Relaxed structures from a DFT study of Au on Ga's site in GaAl3P4 (P-43m)

They can include metastable forms and reference structures, such as a clean host or a free molecule. Learned potentials proposed many of the starting structures, and made any amorphous part.

A periodic cell (Al18AuGa5P24, charge +2, net moment 2 μB), relaxed in HSE06:
48
Lattice="-5.4726 -5.4726 5.4726 -5.4726 5.4726 5.4726 -5.4726 0 -10.9453" pbc="T T T"
P -6.86 1.39 -6.822
Au -10.944 -5.459 -5.472
Al -8.187 -2.746 -5.514
Ga -5.49 -0.008 -5.465
Al -8.198 2.767 -5.426
P -6.864 -1.388 -4.106
P -9.577 1.381 -4.116
P -9.511 -4.137 -4.033
Al -2.802 -0.063 -2.801
Al -13.612 0.059 -2.804
Al -10.976 -2.739 -2.723
Al -8.213 0.001 -2.75
Al -5.466 2.723 -2.727
Al -10.884 2.766 -2.738
P -6.827 -4.097 -1.362
P -9.561 -1.387 -1.389
P -4.142 -1.364 -1.376
P -12.284 1.387 -1.397
P -6.85 1.361 -1.378
P -9.57 4.114 -1.345
Al -8.208 -2.746 -0.003
Ga -10.912 0.002 -0.012
Ga -5.502 0 0.005
Al -8.205 2.719 -0.004
P -6.842 4.117 1.339
P -9.59 -4.098 1.355
P -12.272 -1.363 1.367
P -6.851 -1.39 1.385
P -1.442 -1.326 1.436
P -9.562 1.365 1.372
P -4.133 1.385 1.388
Al -5.44 -2.746 2.719
Al -8.201 0.002 2.74
Al -10.951 2.721 2.719
Al -5.529 2.765 2.726
Al -13.61 -0.064 2.793
Al -2.803 0.062 2.799
P -6.916 -4.139 4.039
P -9.551 -1.384 4.096
P -4.119 -1.391 4.117
P -6.837 1.381 4.109
Al -8.213 2.768 5.416
Al -8.231 -2.742 5.507
Ga -10.922 -0.006 5.454
Ga -5.47 0.013 5.469
P -6.824 -1.385 6.821
P -9.554 1.389 6.819
P -9.507 -1.328 9.507

A periodic cell (Al18AuGa5P24, charge +1, net moment 3 μB), relaxed in HSE06:
48
Lattice="-5.4726 -5.4726 5.4726 -5.4726 5.4726 5.4726 -5.4726 0 -10.9453" pbc="T T T"
P -6.837 1.371 -6.84
Al -8.183 -2.712 -5.499
Ga -5.468 -0.005 -5.473
Al -8.194 2.726 -5.446
P -9.529 -4.057 -4.061
P -6.838 -1.365 -4.101
P -9.572 1.362 -4.105
Al -2.757 -0.021 -2.759
Al -10.966 -2.712 -2.72
Al -8.201 0.003 -2.737
Al -10.91 2.725 -2.725
Al -5.471 2.73 -2.734
P -6.837 -4.097 -1.369
P -9.563 -1.365 -1.371
P -4.111 -1.369 -1.376
P -12.309 1.37 -1.37
P -6.839 1.37 -1.368
P -9.57 4.108 -1.367
Al -8.207 -2.739 -0.004
Ga -10.937 -0.005 -0.001
Ga -5.476 -0.003 -0.007
Al -8.208 2.732 -0.004
P -9.578 -4.097 1.361
P -12.302 -1.369 1.37
P -6.849 -1.366 1.363
P -1.416 -1.412 1.414
P -9.575 1.371 1.363
P -4.106 1.371 1.366
P -6.846 4.108 1.36
Al -5.449 -2.712 2.712
Al -8.213 0.002 2.728
Al -10.944 2.731 2.727
Al -5.507 2.725 2.718
Al -13.657 -0.022 2.752
Al -2.752 0.026 2.752
P -6.886 -4.058 4.055
P -9.576 -1.366 4.092
P -4.103 -1.367 4.103
P -6.845 1.361 4.1
Al -8.221 2.725 5.441
Au -5.472 -5.468 5.473
Al -8.229 -2.712 5.492
Ga -10.946 -0.007 5.464
Ga -5.471 0.005 5.469
P -6.839 -1.363 6.838
P -9.581 1.37 6.835
Al -8.19 0.029 8.187
P -9.531 -1.409 9.528

A periodic cell (Al18AuGa5P24, net moment 2 μB), relaxed in HSE06:
48
Lattice="-5.4726 -5.4726 5.4726 -5.4726 5.4726 5.4726 -5.4726 0 -10.9453" pbc="T T T"
P -6.829 1.362 -6.841
Al -8.192 -2.734 -5.502
Ga -5.454 -0.004 -5.484
Al -8.184 2.748 -5.488
P -9.539 -4.094 -4.113
P -6.844 -1.361 -4.119
P -9.574 1.399 -4.118
Al -10.954 -2.753 -2.759
Al -13.624 0.02 -2.783
Al -8.219 0.01 -2.756
Al -10.95 2.773 -2.761
Al -5.483 -2.735 -2.748
Al -2.748 -0.013 -2.729
P -6.851 -4.099 -1.378
P -14.925 -1.36 -1.449
P -9.574 -1.378 -1.389
P -4.121 -1.376 -1.373
P -12.287 1.378 -1.385
P -6.846 1.368 -1.379
P -9.561 4.1 -1.38
Al -8.208 -2.731 -0.002
Ga -10.933 0.001 -0.007
Ga -5.481 -0.001 -0.001
Al -8.206 2.732 -0.002
P -9.567 -4.101 1.37
P -12.293 -1.374 1.366
P -6.839 -1.378 1.384
P -1.483 -1.349 1.439
P -9.569 1.369 1.374
P -4.13 1.376 1.378
P -6.852 4.105 1.374
Al -10.933 -2.735 2.742
Al -13.669 -0.016 2.723
Al -8.197 0.011 2.749
Al -5.463 -2.756 2.755
Al -2.789 0.023 2.776
Al -5.465 2.772 2.753
P -6.884 -4.093 4.114
P -9.574 -1.358 4.113
P -4.124 -1.369 4.121
P -6.84 1.399 4.113
Al -8.229 -2.73 5.495
Ga -10.961 0.001 5.476
Ga -5.471 0.015 5.469
Al -8.227 2.75 5.483
Au -5.466 5.333 5.459
P -6.818 -1.368 6.815
P -9.584 1.363 6.839

A periodic cell (Al18AuGa5P24, charge -1, net moment 1 μB), relaxed in HSE06:
48
Lattice="-5.4726 -5.4726 5.4726 -5.4726 5.4726 5.4726 -5.4726 0 -10.9453" pbc="T T T"
P -6.86 1.37 -6.846
Al -8.222 -2.774 -5.456
Ga -5.492 -0.002 -5.498
Al -8.212 2.775 -5.497
P -6.849 -1.369 -4.113
P -9.585 1.401 -4.117
P -9.509 -4.125 -4.029
Al -13.629 -0.014 -2.775
Al -8.22 0.016 -2.759
Al -2.77 0.011 -2.785
Al -10.926 -2.768 -2.746
Al -5.476 -2.731 -2.737
Al -10.969 2.769 -2.744
P -9.573 -1.361 -1.378
P -4.104 -1.364 -1.386
P -12.301 1.364 -1.369
P -6.846 1.371 -1.378
P -9.571 4.101 -1.368
P -6.812 -4.096 -1.338
Al -8.208 -2.724 -0.002
Ga -10.941 -0.002 0.003
Ga -5.474 -0.004 -0.01
Al -8.208 2.738 -0.002
P -9.604 -4.097 1.333
P -12.31 -1.362 1.38
P -6.841 -1.361 1.373
P -1.439 -1.343 1.438
P -9.57 1.371 1.374
P -4.116 1.363 1.363
P -6.843 4.103 1.361
Al -5.489 -2.771 2.74
Al -10.941 -2.731 2.731
Al -5.446 2.769 2.736
Al -13.645 0.012 2.779
Al -8.196 0.016 2.753
Al -2.785 -0.011 2.768
P -6.91 -4.125 4.026
P -9.568 -1.369 4.107
P -4.129 -1.398 4.124
P -6.83 1.401 4.11
Al -8.196 -2.773 5.449
Ga -10.923 0.001 5.49
Ga -5.471 -0.002 5.468
Al -8.2 2.775 5.49
Au -5.469 5.463 5.467
P -6.813 -1.397 6.812
P -9.553 1.371 6.84
P -9.5 -1.348 9.499

A periodic cell (Al18AuGa5P24, charge -2), relaxed in HSE06:
48
Lattice="-5.4726 -5.4726 5.4726 -5.4726 5.4726 5.4726 -5.4726 0 -10.9453" pbc="T T T"
Al -8.187 -0.035 -8.219
P -6.823 1.365 -6.852
P -9.571 -1.363 -6.831
Ga -10.936 -0.009 -5.468
Ga -5.454 0.015 -5.494
Al -8.208 2.742 -5.513
Al -8.215 -2.731 -5.431
P -9.529 -4.048 -4.053
P -12.299 -1.363 -4.104
P -6.813 -1.34 -4.1
P -9.574 1.386 -4.102
P -12.339 4.064 -4.057
Al -10.908 -2.732 -2.742
Al -5.461 -2.715 -2.721
Al -13.684 -0.035 -2.716
Al -8.21 0.018 -2.743
Al -2.709 0.052 -2.721
Al -10.984 2.738 -2.73
P -15.002 -1.41 -1.406
P -4.072 -1.364 -1.368
P -6.834 1.385 -1.373
P -9.562 4.101 -1.377
P -6.826 -4.09 -1.346
P -9.574 -1.337 -1.347
P -12.323 1.362 -1.34
Al -8.198 -2.708 0.007
Au -16.407 0.003 0.004
Ga -10.958 0.011 0.021
Ga -5.442 0.014 -0.018
Al -8.199 2.756 0.007
P -9.573 -4.089 1.358
P -12.324 -1.363 1.38
P -6.821 -1.332 1.357
P -9.569 1.383 1.38
P -4.078 1.36 1.351
P -6.836 4.105 1.389
Al -10.938 -2.715 2.733
Al -13.688 0.05 2.734
Al -5.415 2.738 2.741
Al -5.489 -2.73 2.751
Al -8.189 0.021 2.751
P -6.868 -4.045 4.065
P -9.58 -1.341 4.109
P -6.826 1.388 4.113
Al -8.184 -2.732 5.444
Ga -10.943 0.012 5.501
Al -8.191 2.742 5.526
P -9.577 1.363 6.863

A periodic cell (Al18AuGa5P24, charge +4), relaxed in HSE06:
48
Lattice="-5.4726 -5.4726 5.4726 -5.4726 5.4726 5.4726 -5.4726 0 -10.9453" pbc="T T T"
P -6.824 1.28 -6.931
Al -8.126 -2.635 -5.576
Au -10.89 -5.402 -5.452
Ga -5.452 -0.05 -5.509
Al -8.11 2.377 -5.375
P -9.433 -4.004 -4.112
P -6.828 -1.359 -4.124
P -9.635 1.278 -4.087
P -4.112 1.335 -4.142
Al -10.831 2.888 -2.886
Al -11.021 -2.738 -2.789
Al -8.225 -0.068 -2.753
Al -2.833 -0.054 -2.693
Al -13.527 0.137 -2.704
Al -5.363 2.487 -2.572
P -12.189 1.575 -1.483
P -9.578 -1.446 -1.425
P -4.186 -1.417 -1.369
P -9.521 4.15 -1.437
P -6.807 -4.083 -1.338
P -6.931 1.315 -1.343
P -14.249 -0.838 -0.465
Ga -10.823 0.13 -0.189
Al -8.218 -2.747 -0.001
Ga -5.541 -0.085 0.011
Al -8.244 2.763 -0.023
P -12.562 -1.083 0.957
P -1.464 -1.333 1.283
P -9.568 1.376 1.343
P -6.891 -1.426 1.418
P -4.178 1.345 1.361
P -6.902 4.15 1.373
Al -5.86 2.431 2.483
Al -8.268 -0.039 2.712
Al -2.837 -0.009 2.723
Al -10.97 2.713 2.697
Al -5.518 -2.793 2.789
Al -13.619 0.068 2.782
P -9.665 -1.36 4.081
P -4.164 -1.391 4.088
P -6.986 -4.148 4.199
P -6.941 1.305 4.163
Al -8.337 -2.7 5.511
Ga -5.525 -0.061 5.466
Ga -10.962 0.001 5.502
Al -8.323 2.701 5.456
P -6.924 -1.382 6.854
P -9.607 1.322 6.935

A periodic cell (Al18AuGa5P24, charge +3, net moment 1 μB), relaxed in HSE06 with forces of up to 0.12 eV/Å left:
48
Lattice="-5.4726 -5.4726 5.4726 -5.4726 5.4726 5.4726 -5.4726 0 -10.9453" pbc="T T T"
P -6.788 1.26 -6.943
Al -8.123 -2.626 -5.569
Au -10.841 -5.393 -5.483
Ga -5.419 -0.049 -5.5
Al -8.149 2.292 -5.412
P -9.467 -3.945 -4.13
P -6.814 -1.352 -4.116
P -9.647 1.234 -4.053
P -4.102 1.346 -4.128
Al -10.854 2.863 -2.866
Al -11.021 -2.706 -2.796
Al -8.219 -0.079 -2.726
Al -5.486 2.589 -2.719
Al -2.801 -0.004 -2.643
Al -13.557 0.11 -2.637
P -12.186 1.554 -1.455
P -9.598 -1.427 -1.396
P -6.915 1.343 -1.366
P -9.512 4.145 -1.439
P -6.835 -4.079 -1.348
P -4.159 -1.407 -1.35
P -14.255 -1.014 -0.477
Ga -10.858 0.12 -0.139
Al -8.22 -2.735 0.006
Ga -5.524 -0.046 -0.006
Al -8.238 2.76 -0.023
P -12.537 -1.149 1.02
P -6.87 -1.401 1.395
P -9.571 1.387 1.354
P -4.143 1.361 1.36
P -6.91 4.156 1.393
Al -5.843 2.431 2.49
Al -8.267 -0.039 2.707
Al -2.777 -0.043 2.677
Al -13.66 0.092 2.74
Al -10.963 2.726 2.72
Al -5.527 -2.775 2.791
P -9.715 -1.348 4.036
P -4.137 -1.377 4.066
P -6.942 -4.082 4.23
P -6.939 1.297 4.165
Al -8.357 -2.666 5.468
Ga -5.522 -0.08 5.464
Ga -10.98 0.003 5.495
Al -8.321 2.677 5.491
P -6.892 4.086 6.725
P -6.959 -1.361 6.857
P -9.625 1.299 6.951

A periodic cell (Al18AuGa5P24), relaxed in HSE06:
48
Lattice="-5.4726 -5.4726 5.4726 -5.4726 5.4726 5.4726 -5.4726 0 -10.9453" pbc="T T T"
P -6.89 1.393 -6.828
Al -8.226 -2.813 -5.468
Ga -5.519 -0.004 -5.493
Al -8.221 2.823 -5.479
P -4.144 1.374 -4.153
P -6.88 -1.389 -4.122
P -9.585 1.421 -4.125
P -9.487 -4.218 -4.006
Al -10.936 -2.805 -2.753
Al -13.57 0.024 -2.826
Al -8.23 0.014 -2.765
Al -2.82 -0.035 -2.829
Al -10.944 2.813 -2.757
Al -5.49 -2.737 -2.743
P -9.578 -1.386 -1.401
P -4.133 -1.362 -1.384
P -12.274 1.387 -1.396
P -6.85 1.365 -1.389
P -9.57 4.105 -1.347
Al -8.207 -2.727 -0.002
Ga -10.92 0.003 -0.011
Ga -5.495 0.001 0.004
Al -8.207 2.72 -0.002
P -6.844 4.108 1.34
P -12.28 -1.361 1.379
P -6.836 -1.387 1.397
P -9.567 1.367 1.385
P -4.143 1.386 1.388
P -1.465 -1.246 1.465
Al -5.478 -2.808 2.747
Al -10.927 -2.737 2.738
Al -5.471 2.814 2.747
Al -13.595 -0.035 2.823
Al -8.184 0.015 2.758
Al -2.844 0.028 2.819
P -6.933 -4.218 4.005
P -9.536 -1.387 4.113
P -4.146 -1.425 4.144
P -12.273 1.375 4.148
P -6.827 1.421 4.118
Al -8.192 -2.811 5.46
Ga -10.896 -0.003 5.484
Ga -5.471 0.011 5.469
Al -8.191 2.822 5.472
Au -5.47 5.468 5.469
P -6.796 -1.424 6.793
P -9.524 1.392 6.824
P -9.477 -1.249 9.473

A periodic cell (Al18AuGa5P24, charge +1, net moment 1 μB), relaxed in HSE06:
48
Lattice="-5.4726 -5.4726 5.4726 -5.4726 5.4726 5.4726 -5.4726 0 -10.9453" pbc="T T T"
P -9.613 -1.391 -6.803
P -6.856 1.392 -6.819
Al -8.199 -2.765 -5.507
Ga -10.937 0.035 -5.476
Ga -5.482 0.001 -5.469
Al -8.19 2.801 -5.463
Au -10.931 5.292 -5.479
P -12.261 -1.389 -4.15
P -9.53 -4.164 -4.08
P -6.867 -1.38 -4.119
P -9.576 1.425 -4.121
Al -5.483 -2.737 -2.752
Al -8.217 0.02 -2.761
Al -2.775 -0.043 -2.773
Al -13.558 0.056 -2.844
Al -10.923 2.813 -2.755
Al -10.959 -2.77 -2.749
P -14.898 -1.266 -1.488
P -6.832 -4.095 -1.366
P -9.563 -1.385 -1.404
P -4.134 -1.363 -1.379
P -12.267 1.396 -1.402
P -6.842 1.367 -1.378
P -9.564 4.115 -1.349
Al -8.201 -2.729 -0.001
Ga -10.912 0.007 -0.016
Ga -5.49 0.003 0.01
Al -8.2 2.727 -0.002
P -6.84 4.119 1.347
P -9.573 -4.094 1.362
P -12.268 -1.36 1.374
P -6.837 -1.388 1.402
P -9.56 1.371 1.376
P -4.139 1.395 1.395
P -1.503 -1.255 1.479
Al -5.445 -2.776 2.749
Al -10.923 -2.736 2.748
Al -5.48 2.811 2.746
Al -13.629 -0.046 2.771
Al -8.184 0.022 2.756
Al -2.843 0.062 2.838
P -6.881 -4.166 4.088
P -9.538 -1.375 4.112
P -6.827 1.426 4.117
Al -8.21 -2.76 5.502
Ga -10.922 0.002 5.464
Al -8.21 2.802 5.461
P -9.546 1.39 6.819

A periodic cell (Al18AuGa5P24, charge +2, net moment 2 μB), relaxed in DD-RSH-CAM:
48
Lattice="-5.4726 -5.4726 5.4726 -5.4726 5.4726 5.4726 -5.4726 0 -10.9453" pbc="T T T"
P -6.864 1.395 -6.822
Au -10.944 -5.458 -5.472
Al -8.188 -2.748 -5.516
Ga -5.492 -0.008 -5.465
Al -8.2 2.769 -5.424
P -6.868 -1.392 -4.104
P -9.573 1.382 -4.113
P -9.505 -4.129 -4.026
Al -2.8 -0.063 -2.799
Al -8.213 0.001 -2.75
Al -10.978 -2.74 -2.724
Al -5.465 2.722 -2.726
Al -10.88 2.768 -2.739
P -6.831 -4.095 -1.365
P -9.558 -1.391 -1.392
P -4.142 -1.367 -1.38
P -12.285 1.392 -1.402
P -6.852 1.362 -1.381
P -9.566 4.111 -1.345
Al -8.208 -2.748 -0.003
Ga -10.912 0.002 -0.014
Ga -5.501 0 0.007
Al -8.204 2.718 -0.004
P -6.846 4.115 1.339
P -9.587 -4.096 1.358
P -12.273 -1.366 1.37
P -6.854 -1.394 1.388
P -1.448 -1.335 1.443
P -9.559 1.367 1.374
P -4.131 1.39 1.394
Al -5.438 -2.747 2.72
Al -8.201 0.001 2.741
Al -10.952 2.72 2.719
Al -5.531 2.767 2.728
Al -13.612 -0.064 2.791
Al -2.801 0.064 2.797
P -6.922 -4.13 4.032
P -9.548 -1.389 4.094
P -4.115 -1.392 4.113
P -6.84 1.382 4.106
Al -8.212 2.77 5.413
Al -8.23 -2.743 5.509
Ga -10.921 -0.006 5.453
Ga -5.47 0.013 5.469
P -6.828 -1.386 6.825
P -9.549 1.394 6.82
Al -8.14 0.06 8.142
P -9.501 -1.336 9.501

A periodic cell (Al18AuGa5P24, charge +1, net moment 3 μB), relaxed in DD-RSH-CAM:
48
Lattice="-5.4726 -5.4726 5.4726 -5.4726 5.4726 5.4726 -5.4726 0 -10.9453" pbc="T T T"
P -6.842 1.377 -6.845
Al -8.183 -2.712 -5.498
Ga -5.467 -0.006 -5.474
Al -8.194 2.727 -5.445
P -9.524 -4.052 -4.056
P -6.843 -1.37 -4.095
P -9.567 1.368 -4.1
Al -2.757 -0.02 -2.759
Al -10.966 -2.712 -2.72
Al -8.201 0.004 -2.737
Al -10.911 2.725 -2.725
Al -5.471 2.73 -2.734
P -6.842 -4.092 -1.374
P -9.557 -1.371 -1.377
P -4.105 -1.375 -1.382
P -12.315 1.375 -1.375
P -6.845 1.375 -1.373
P -9.564 4.102 -1.373
Al -8.207 -2.738 -0.004
Ga -10.937 -0.005 -0.001
Ga -5.476 -0.004 -0.008
Al -8.208 2.733 -0.004
P -9.573 -4.092 1.366
P -12.307 -1.374 1.376
P -6.854 -1.371 1.369
P -1.422 -1.418 1.421
P -9.569 1.376 1.368
P -4.101 1.376 1.371
P -6.851 4.103 1.366
Al -5.449 -2.713 2.712
Al -8.213 0.003 2.728
Al -10.944 2.731 2.727
Al -5.508 2.725 2.718
Al -13.657 -0.02 2.752
Al -2.753 0.027 2.752
P -6.892 -4.052 4.051
P -9.57 -1.372 4.086
P -4.097 -1.373 4.097
P -6.85 1.367 4.096
Al -8.221 2.726 5.441
Au -5.472 -5.469 5.473
Al -8.229 -2.711 5.492
Ga -10.946 -0.008 5.463
Ga -5.47 0.004 5.468
P -6.845 -1.369 6.844
P -9.575 1.375 6.84
Al -8.19 0.03 8.187
P -9.525 -1.415 9.522

A periodic cell (Al18AuGa5P24, net moment 2 μB), relaxed in DD-RSH-CAM:
48
Lattice="-5.4726 -5.4726 5.4726 -5.4726 5.4726 5.4726 -5.4726 0 -10.9453" pbc="T T T"
P -6.832 1.364 -6.842
Al -8.191 -2.734 -5.505
Ga -5.454 -0.005 -5.483
Al -8.186 2.75 -5.489
P -9.533 -4.087 -4.106
P -6.848 -1.365 -4.117
P -9.572 1.403 -4.116
Al -10.957 -2.752 -2.758
Al -13.625 0.02 -2.783
Al -8.219 0.011 -2.756
Al -10.95 2.774 -2.762
Al -5.483 -2.736 -2.749
Al -2.748 -0.015 -2.729
P -14.922 -1.362 -1.452
P -6.854 -4.097 -1.381
P -9.571 -1.382 -1.392
P -4.119 -1.38 -1.376
P -12.288 1.38 -1.389
P -6.848 1.369 -1.381
P -9.558 4.096 -1.381
Al -8.208 -2.731 -0.001
Ga -10.933 -0.001 -0.008
Ga -5.481 -0.002 0
Al -8.206 2.731 -0.001
P -9.565 -4.099 1.374
P -12.295 -1.379 1.369
P -6.842 -1.382 1.388
P -1.486 -1.351 1.442
P -9.567 1.37 1.376
P -4.129 1.379 1.382
P -6.854 4.101 1.376
Al -10.933 -2.735 2.743
Al -13.669 -0.018 2.723
Al -8.196 0.011 2.75
Al -5.46 -2.755 2.755
Al -2.788 0.023 2.776
Al -5.465 2.773 2.754
P -6.89 -4.086 4.107
P -9.571 -1.361 4.11
P -4.121 -1.37 4.118
P -6.843 1.403 4.11
Al -8.229 -2.73 5.498
Ga -10.961 0 5.475
Ga -5.471 0.016 5.469
Al -8.226 2.752 5.484
Au -5.467 5.336 5.459
P -6.821 -1.369 6.818
P -9.581 1.366 6.839

A periodic cell (Al18AuGa5P24, charge -1, net moment 1 μB), relaxed in DD-RSH-CAM:
48
Lattice="-5.4726 -5.4726 5.4726 -5.4726 5.4726 5.4726 -5.4726 0 -10.9453" pbc="T T T"
P -6.913 -1.338 -9.502
P -6.868 1.378 -6.849
Al -8.224 -2.78 -5.454
Ga -5.493 0.001 -5.503
Al -8.22 2.781 -5.499
P -6.854 -1.369 -4.116
P -9.58 1.404 -4.115
P -9.511 -4.131 -4.03
Al -10.926 -2.773 -2.751
Al -13.627 -0.009 -2.776
Al -8.226 0.011 -2.758
Al -2.769 0.006 -2.779
Al -5.487 -2.732 -2.736
Al -10.963 2.775 -2.747
P -9.581 -1.365 -1.378
P -4.107 -1.371 -1.388
P -12.3 1.374 -1.378
P -6.846 1.373 -1.393
P -9.561 4.097 -1.367
P -6.82 -4.099 -1.337
Al -8.209 -2.722 -0.002
Ga -10.943 0.006 0.006
Ga -5.473 0.004 -0.012
Al -8.206 2.727 -0.002
P -9.597 -4.101 1.334
P -12.309 -1.37 1.381
P -6.834 -1.367 1.373
P -9.568 1.374 1.388
P -4.115 1.374 1.368
P -6.852 4.099 1.361
Al -5.489 -2.774 2.747
Al -10.931 -2.73 2.729
Al -5.45 2.774 2.739
Al -13.646 0.007 2.773
Al -8.189 0.011 2.751
Al -2.788 -0.006 2.768
P -6.908 -4.132 4.028
P -9.56 -1.369 4.109
P -4.124 -1.403 4.125
P -6.835 1.406 4.109
Al -8.191 -2.776 5.448
Ga -10.921 0.002 5.495
Ga -5.47 -0.001 5.468
Al -8.196 2.782 5.492
Au -5.469 5.458 5.467
P -6.815 -1.4 6.814
P -9.547 1.379 6.844
P -9.501 -1.343 9.492

A periodic cell (Al18AuGa5P24, charge -2), relaxed in DD-RSH-CAM:
48
Lattice="-5.4726 -5.4726 5.4726 -5.4726 5.4726 5.4726 -5.4726 0 -10.9453" pbc="T T T"
P -6.828 1.364 -6.858
P -9.567 -1.36 -6.832
Ga -10.936 0 -5.469
Ga -5.451 0.015 -5.499
Al -8.209 2.742 -5.515
Al -8.217 -2.736 -5.434
P -9.532 -4.045 -4.053
P -12.301 -1.359 -4.102
P -6.818 -1.341 -4.107
P -9.563 1.389 -4.094
P -12.339 4.064 -4.054
Al -10.912 -2.731 -2.743
Al -5.471 -2.712 -2.72
Al -13.68 -0.03 -2.709
Al -8.205 0.014 -2.738
Al -2.704 0.051 -2.722
Al -10.983 2.737 -2.733
P -15 -1.412 -1.41
P -4.065 -1.371 -1.377
P -6.831 1.394 -1.381
P -9.557 4.096 -1.385
P -6.832 -4.089 -1.346
P -9.577 -1.337 -1.348
P -12.314 1.362 -1.335
Al -8.2 -2.705 0.007
Au -16.407 -0.001 0.001
Ga -10.952 0.01 0.036
Ga -5.444 0.01 -0.025
Al -8.201 2.752 0.005
P -4.083 1.365 1.347
P -9.567 -4.091 1.358
P -12.333 -1.37 1.386
P -6.821 -1.336 1.358
P -9.564 1.393 1.395
P -6.84 4.093 1.392
Al -10.929 -2.711 2.728
Al -2.719 -0.031 2.719
Al -13.692 0.054 2.73
Al -5.417 2.736 2.745
Al -5.486 -2.73 2.753
Al -8.194 0.01 2.751
P -6.866 -4.045 4.061
P -9.583 -1.344 4.12
P -6.838 1.389 4.106
Al -8.178 -2.734 5.445
Ga -10.948 0.016 5.508
Al -8.189 2.744 5.528
P -9.571 1.366 6.869

A periodic cell (Al18AuGa5P24, charge +4), relaxed in DD-RSH-CAM:
48
Lattice="-5.4726 -5.4726 5.4726 -5.4726 5.4726 5.4726 -5.4726 0 -10.9453" pbc="T T T"
P -6.827 1.281 -6.937
Al -8.127 -2.637 -5.579
Au -10.893 -5.407 -5.46
Ga -5.45 -0.051 -5.51
Al -8.117 2.371 -5.381
P -9.424 -4.004 -4.112
P -6.831 -1.364 -4.121
P -9.632 1.278 -4.081
P -4.111 1.34 -4.14
Al -10.828 2.89 -2.887
Al -11.022 -2.744 -2.798
Al -8.222 -0.069 -2.751
Al -2.836 -0.05 -2.69
Al -13.525 0.13 -2.695
Al -5.386 2.506 -2.599
P -12.188 1.579 -1.487
P -9.575 -1.454 -1.434
P -4.182 -1.42 -1.369
P -6.932 1.323 -1.351
P -9.513 4.148 -1.441
P -6.809 -4.077 -1.34
P -14.234 -0.845 -0.455
Ga -10.818 0.13 -0.189
Al -8.219 -2.747 -0.001
Ga -5.542 -0.08 0.011
Al -8.24 2.763 -0.024
P -12.548 -1.097 0.974
P -1.469 -1.34 1.291
P -9.562 1.382 1.347
P -6.895 -1.429 1.421
P -4.177 1.354 1.367
P -6.907 4.151 1.379
Al -5.859 2.438 2.491
Al -8.268 -0.038 2.713
Al -2.838 -0.009 2.721
Al -10.969 2.714 2.699
Al -5.522 -2.796 2.791
Al -13.614 0.068 2.782
P -9.669 -1.362 4.071
P -4.162 -1.396 4.083
P -6.994 -4.143 4.197
P -6.945 1.308 4.164
Al -8.345 -2.697 5.506
Ga -5.526 -0.062 5.468
Ga -10.961 0.002 5.503
Al -8.324 2.7 5.46
P -6.932 -1.388 6.857
P -9.602 1.323 6.945

A periodic cell (Al18AuGa5P24, charge +3, net moment 1 μB), relaxed in DD-RSH-CAM with forces of up to 0.14 eV/Å left:
48
Lattice="-5.4726 -5.4726 5.4726 -5.4726 5.4726 5.4726 -5.4726 0 -10.9453" pbc="T T T"
P -6.791 1.262 -6.945
Al -8.127 -2.629 -5.572
Au -10.841 -5.396 -5.496
Ga -5.42 -0.051 -5.5
Al -8.15 2.291 -5.41
P -9.468 -3.944 -4.129
P -6.82 -1.357 -4.113
P -4.096 1.345 -4.126
P -9.645 1.235 -4.048
Al -10.852 2.867 -2.869
Al -11.025 -2.708 -2.799
Al -8.219 -0.079 -2.724
Al -5.485 2.588 -2.723
Al -2.799 -0.004 -2.64
Al -13.555 0.112 -2.633
P -12.184 1.56 -1.459
P -6.84 -4.077 -1.352
P -9.595 -1.436 -1.4
P -4.157 -1.411 -1.352
P -6.917 1.347 -1.37
P -9.507 4.143 -1.442
P -14.245 -1.016 -0.478
Ga -10.855 0.119 -0.14
Al -8.219 -2.736 0.008
Ga -5.522 -0.043 -0.004
Al -8.237 2.761 -0.022
P -12.533 -1.155 1.023
P -6.871 -1.403 1.398
P -9.568 1.39 1.357
P -4.141 1.37 1.368
P -6.913 4.156 1.396
Al -5.843 2.435 2.496
Al -8.267 -0.039 2.707
Al -2.779 -0.042 2.677
Al -13.66 0.091 2.735
Al -10.963 2.726 2.719
Al -5.528 -2.777 2.793
P -9.715 -1.349 4.032
P -4.136 -1.379 4.063
P -6.947 -4.076 4.228
P -6.944 1.297 4.165
Al -8.359 -2.664 5.468
Ga -5.523 -0.081 5.466
Ga -10.98 0.005 5.495
Al -8.321 2.677 5.492
P -6.898 4.085 6.729
P -6.966 -1.363 6.861
P -9.622 1.301 6.955

A periodic cell (Al18AuGa5P24), relaxed in DD-RSH-CAM:
48
Lattice="-5.4726 -5.4726 5.4726 -5.4726 5.4726 5.4726 -5.4726 0 -10.9453" pbc="T T T"
P -6.894 1.397 -6.831
Al -8.227 -2.814 -5.469
Ga -5.52 -0.004 -5.494
Al -8.222 2.825 -5.478
P -4.141 1.375 -4.151
P -6.883 -1.393 -4.121
P -9.583 1.424 -4.123
P -9.485 -4.213 -4.003
Al -10.937 -2.805 -2.753
Al -13.57 0.026 -2.826
Al -8.23 0.014 -2.766
Al -2.819 -0.034 -2.828
Al -10.943 2.814 -2.758
Al -5.491 -2.738 -2.743
P -9.575 -1.389 -1.403
P -4.131 -1.365 -1.388
P -12.275 1.391 -1.4
P -6.852 1.367 -1.392
P -9.567 4.102 -1.348
Al -8.207 -2.727 -0.002
Ga -10.92 0.003 -0.011
Ga -5.495 0.001 0.004
Al -8.207 2.718 -0.002
P -6.848 4.105 1.341
P -12.283 -1.364 1.382
P -6.838 -1.39 1.399
P -9.565 1.368 1.388
P -4.142 1.39 1.391
P -1.469 -1.25 1.469
Al -5.478 -2.808 2.748
Al -10.926 -2.738 2.738
Al -5.472 2.816 2.748
Al -13.596 -0.034 2.822
Al -8.184 0.015 2.758
Al -2.844 0.029 2.818
P -6.935 -4.214 4.002
P -9.532 -1.391 4.111
P -4.143 -1.427 4.142
P -12.275 1.376 4.146
P -6.83 1.424 4.115
Al -8.191 -2.811 5.461
Ga -10.895 -0.003 5.485
Ga -5.471 0.012 5.469
Al -8.19 2.823 5.471
Au -5.47 5.466 5.469
P -6.799 -1.426 6.795
P -9.52 1.396 6.826
P -9.473 -1.253 9.469
